DFT results

tetragonal TiGe2O6 (space group P42/mnm) by r2SCAN+U -> energy of formation -2.35 eV/atom
monoclinic CuZn2O3 (space group P2/m) by DFT (r2SCAN) -> energy of formation -1.25 eV/atom
triclinic Tm4B3C4 (space group P-1) by DFT (r2SCAN) -> energy of formation -0.67 eV/atom
SrLaTi2O5F (space group Pmc21) by DFT (r2SCAN) -> energy of formation -3.46 eV/atom